Computed values

At the r2SCAN level, Sc4ZrN5 (001) (I4/m, no. 87) (slab: large) shows an adsorption energy of H by r2SCAN of 0.20 eV. At the r2SCAN level, V3W2O12 (011) (Pbcn, no. 60) shows an adsorption energy of H by r2SCAN of -0.12 eV, an adsorption energy of Cl by r2SCAN of -1.61 eV and an adsorption energy of H less that of Cl by r2SCAN of 1.48 eV. At the r2SCAN level, In32GeBi30Te (110) (P-43m, no. 215) shows an adsorption energy of H by r2SCAN of 0.59 eV, an adsorption energy of Cl by r2SCAN of -0.80 eV and an adsorption energy of H less that of Cl by r2SCAN of 1.39 eV. At the r2SCAN level, Ti2AlGeSi2 (001) (Amm2, no. 38) (slab: large) shows an adsorption energy of H by r2SCAN of -0.19 eV. At the r2SCAN level, nickel monoboride (112) (I41/amd, no. 141) (slab: large) shows an adsorption energy of H by r2SCAN of -0.31 eV, an adsorption energy of N by r2SCAN of -0.74 eV and an adsorption energy of H less that of N by r2SCAN of 0.42 eV. At the r2SCAN level, the (11-23) surface of MgV2B6 (R-3m) (slab: large) shows an adsorption energy of H by r2SCAN of -1.12 eV, an adsorption energy of N by r2SCAN of -1.33 eV and an adsorption energy of H less that of N by r2SCAN of 0.21 eV. According to r2SCAN, CuBeTe2 (112) (I-42d, no. 122) has an adsorption energy of H by r2SCAN of -0.13 eV. According to r2SCAN, CaLaNi4Si4 (131) (Cmmm, no. 65) (slab: large) has an adsorption energy of H by r2SCAN of -0.50 eV, an adsorption energy of N by r2SCAN of -1.09 eV and an adsorption energy of H less that of N by r2SCAN of 0.58 eV. According to r2SCAN, Mg2Cu3Ga (P4132, no. 213) (slab: large) has an adsorption energy of H by r2SCAN of -0.59 eV. According to r2SCAN, In24GeBi22Te (001) (P4mm, no. 99) (slab: large) has an adsorption energy of H by r2SCAN of -0.34 eV, an adsorption energy of Cl by r2SCAN of -0.96 eV and an adsorption energy of H less that of Cl by r2SCAN of 0.62 eV. At the r2SCAN level, LaMgPdGe2 (103) (I-4m2, no. 119) shows an adsorption energy of H by r2SCAN of -0.13 eV, an adsorption energy of CO by r2SCAN of -0.89 eV and an adsorption energy of H less that of CO by r2SCAN of 0.77 eV. According to r2SCAN, Mn3FeCo4Sb2 (001) (I4/mmm, no. 139) (slab: large) has an adsorption energy of H by r2SCAN of 0.50 eV, an adsorption energy of CO by r2SCAN of -0.65 eV and an adsorption energy of H less that of CO by r2SCAN of 1.16 eV. At the r2SCAN level, Ta2ReGe (001) (P4/nmm, no. 129) (slab: large) shows an adsorption energy of H by r2SCAN of 0.05 eV. According to r2SCAN, copper dialuminide (001) (Fddd, no. 70) (slab: large) has an adsorption energy of H by r2SCAN of -0.34 eV, an adsorption energy of N by r2SCAN of -1.12 eV and an adsorption energy of H less that of N by r2SCAN of 0.78 eV. At the r2SCAN level, Cu7Sn6Bi2 (0001) (P-3m1, no. 164) (slab: large) shows an adsorption energy of H by r2SCAN of 0.55 eV. At the r2SCAN level, the (0001) surface of W2NiP4 (R-3m) shows an adsorption energy of H by r2SCAN of -0.80 eV, an adsorption energy of SH by r2SCAN of -0.94 eV and an adsorption energy of H less that of SH by r2SCAN of 0.13 eV. At the r2SCAN level, the (120) surface of MgCo10Zn4Si5 (I4/m) shows an adsorption energy of H by r2SCAN of -0.93 eV. According to r2SCAN, Co3Ni8IrSb12 (11-20) (P-31m, no. 162) (slab: large) has an adsorption energy of H by r2SCAN of -0.60 eV, an adsorption energy of S by r2SCAN of -0.82 eV and an adsorption energy of H less that of S by r2SCAN of 0.22 eV. According to r2SCAN, Rh3Pt4As8P6 (100) (P21/c, no. 14) has an adsorption energy of H by r2SCAN of -0.37 eV, an adsorption energy of S by r2SCAN of -0.27 eV and an adsorption energy of H less that of S by r2SCAN of -0.10 eV. At the r2SCAN level, the (112) surface of NiCu2Au5 (P4/mmm) (slab: large) shows an adsorption energy of H by r2SCAN of -0.28 eV, an adsorption energy of S by r2SCAN of -1.33 eV and an adsorption energy of H less that of S by r2SCAN of 1.05 eV. According to r2SCAN, the (11-20) surface of Ni2In2Sn (P-3m1) (slab: large) has an adsorption energy of H by r2SCAN of -0.27 eV, an adsorption energy of CO by r2SCAN of -1.32 eV and an adsorption energy of H less that of CO by r2SCAN of 1.05 eV. According to r2SCAN, Ni3Ga2Al (0001) (P6/mmm, no. 191) has an adsorption energy of H by r2SCAN of -0.89 eV. According to r2SCAN, Ni2Pd6CuAu3Al6 (001) (Cm, no. 8) (slab: large) has an adsorption energy of H by r2SCAN of -0.02 eV, an adsorption energy of O by r2SCAN of 1.89 eV and an adsorption energy of H less that of O by r2SCAN of -1.91 eV. At the r2SCAN level, Ni6Cu3InGa2 (0001) (P-3m1, no. 164) (slab: large) shows an adsorption energy of H by r2SCAN of -0.33 eV.